Al₃CoRh₂ in P3̄m1 was studied in DFT (r2SCAN), where its out-of-plane (c-axis) ρλ product equals 18.19 10⁻¹⁶ Ω m². Within DFT (r2SCAN), CoAuIn3 in P3m1 (at 9 GPa) is found to have an out-of-plane (c-axis) ρλ product of 30.79 10⁻¹⁶ Ω m².